First-principles data

* rhombohedral Y4Zn3Ga in No. 166: r2SCAN+SOC DOS near EF (about ±0.4 eV) 0.692 states/eV per atom
* Ta4Pt4SiGe3 in Pm: PBEsol DOS near EF (about ±0.4 eV) 0.514 states/eV per atom, formation energy referenced to the Pnma phases of TaPtSi and TaPtGe -4.409 meV/atom